Calculated properties

PBEsol gives Ti4Ta2HfVSi8 (space group Cmmm) a mean bond length at the Hf site for 12-fold coordination of 2.805 Å.

PBE gives ordered Hf₀.₇₅Ti₀.₂₅Si₀.₅Ge₀.₅ (space group Fmmm) a mean bond length at the Hf site for 12-fold coordination of 2.959 Å.